Simulation summary

- zirconium copper antimonide (Zr₂CuSb₃) (P4̄m2), (001) facet: r²SCAN surface energy 0.68 J/m²
- magnesium titanium selenide (Mg₂Ti₃Se₈) (P2₁3), (100) facet: r²SCAN surface energy 0.23 J/m²